Pb5ZrTi4O15 (Cmm2)
functional: G0W0 from r²SCAN, before the exciton
theoretical G₀W₀ quasiparticle gap (excitonic effects neglected): 3.85 eV

zinc gallium oxide spinel
functional: G0W0 from r²SCAN, before the exciton
theoretical G₀W₀ quasiparticle gap (excitonic effects neglected): 5.06 eV

α-hafnium oxyphosphate
functional: G0W0 from r²SCAN, before the exciton
theoretical G₀W₀ quasiparticle gap (excitonic effects neglected): 8.08 eV

HgZn2Te3 (Cc)
functional: G0W0 from r²SCAN, before the exciton
theoretical G₀W₀ quasiparticle gap (excitonic effects neglected): 1.56 eV

sinoite (disilicon dinitride oxide)
functional: G0W0 from r²SCAN, before the exciton
theoretical G₀W₀ quasiparticle gap (excitonic effects neglected): 7.63 eV

wolframite InTaO4 (P2/c)
functional: G0W0 from r²SCAN, before the exciton
theoretical G₀W₀ quasiparticle gap (excitonic effects neglected): 5.72 eV

scheelite samarium orthovanadate
functional: G0W0 from r²SCAN, before the exciton
remark: 4f levels left out
theoretical G₀W₀ quasiparticle gap (excitonic effects neglected): 4.96 eV

iodyl disulfate (P2_1/c)
functional: G0W0 from r²SCAN, before the exciton
theoretical G₀W₀ quasiparticle gap (excitonic effects neglected): 5.37 eV

Ca4Ti3O10 (Pbca)
functional: G0W0 from r²SCAN, before the exciton
theoretical G₀W₀ quasiparticle gap (excitonic effects neglected): 4.38 eV

barium yttrium oxide (Pnma)
functional: G0W0 from r²SCAN, before the exciton
theoretical G₀W₀ quasiparticle gap (excitonic effects neglected): 5.48 eV

orthorhombic CaZrO3 (Pnma)
functional: G0W0 from r²SCAN, before the exciton
theoretical G₀W₀ quasiparticle gap (excitonic effects neglected): 6.27 eV

zirconium(IV) molybdate (P-3m1)
functional: G0W0 from r²SCAN, before the exciton
theoretical G₀W₀ quasiparticle gap (excitonic effects neglected): 5.43 eV